formula & case & functional & remark & result \\
\hline
otherwise H-covered Si(001)-2×1, with its top two layers of Ge & reaction Cl* + H* → HCl(g) (recombinative desorption; both atoms leave one Ge atom) with both atoms from the first of two neighbouring top atoms that aren't dimerised (GeH-Cl and GeH-H), 2.36 nm² cell & transition-state theory on HSE06-D3(BJ)//r2SCAN+rVV10 & r2SCAN+rVV10 missed its lab check on barriers & log k (base 10, s⁻¹), 400 °C -0.2; log k (base 10, s⁻¹), 600 °C 3.0; log k (base 10, s⁻¹), 800 °C 5.1; log k (base 10, s⁻¹), 1000 °C 6.5 \\
diffusion of the Al vacancy in bulk L12 Al3Sc & - & GGA-PBEsol & not checked against measurements & E$_{m}$ 0.99 eV \\
BBB adsorbed on Al/Ni-terminated NiAl(110) & - & optB88-vdW//rev-vdW-DF2 & the same calculation in rev-vdW-DF2 missed its lab check & formation energy w.r.t. BH$_{3}$(g) + H$_{2}$(g) -0.88 eV \\
clean Pt(111) & reaction Hacac → C5H7O2* + H* (by C-H scission, with further changes of bonds; Hacac = acetylacetone (enol)), 1.07 nm² cell & r2SCAN+rVV10 & its electronic state is in doubt & d$_{TS}$(C–H) of the bond cleaved in the reaction 1.41 Å; lower limit of the transition-state imaginary frequency 823 cm⁻¹ \\